r2SCAN run on amorphous InGaZnO_x (In/Ga/Zn molar ratio 2/3/1), O atom (bonded to 2 In and 1 Ga; 3.28 Å from the defect) at an O vacancy (charge 0; the missing O was bonded to 2 In and 2 Ga; nearest metals Ga at 1.7 Å, In at 1.9 Å, Ga at 2.6 Å, In at 2.7 Å and Ga at 3.6 Å) (remark: such values missed their lab check; a learned potential made the glass) finished: ¹⁷O quadrupole coupling constant (C_Q) = 5.36 MHz, EFG asymmetry parameter η = 0.19
r2SCAN run on amorphous In-Ga-Zn oxide (In:Ga:Zn = 1:2:1), O atom (bonded to 2 Ga and 1 Zn; 3.42 Å from the defect) at an O vacancy holding one H (charge +1; as H on metal; the missing O was bonded to 2 In and 1 Ga; nearest metals Ga at 1.9 Å, In at 2.3 Å, In at 2.3 Å, Zn at 3.0 Å and In at 3.7 Å) (remark: such values missed their lab check; a learned potential made the glass) finished: ¹⁷O quadrupole coupling constant (C_Q) = 4.74 MHz, EFG asymmetry parameter η = 0.63